Simulation summary

Q: What does r2SCAN+rVV10 give for the reaction Cl* + H* → HCl(g) (recombinative desorption) at neighbouring atoms of two dimers in one row (Si-Cl and Si-H) on otherwise clean Si(001)-2×1, calculated in a cell of four dimers (slab model with a 1.18 nm² lateral cell)?
A: The zero-point correction to the reaction energy (to the separated products) is -0.08 eV.

Q: What does r2SCAN+rVV10 give for the reaction SiH2CH3* → SiH(CH3)* + H* (decomposition of an adsorbed fragment; the group's H moves to a surface Si atom that is three or more bonds from its site, and its Si atom bonds to a surface Ge atom that is two bonds from its site) at the two atoms of one dimer (Si-SiH2CH3 and Si-H) on otherwise clean pseudomorphic Si0.5Ge0.5(001)-2×1 on Si (−2.0% in-plane strain) (slab model with a 2.36 nm² lateral cell) (remark: a state with two lone dangling bonds may have a lower, spin-polarized form; one random arrangement of the alloy)?
A: The zero-point correction to the reaction energy is 0.00 eV.